First-principles data

When Ti2S (P-62m) is calculated with r²SCAN (remark: the magnetic order is undecided), the magnetic moment per atom is 0.08 Bohr magnetons per atom.
When IrMn3 (Cmcm) is calculated with r²SCAN, the magnetic moment per atom is 0.97 Bohr magnetons per atom.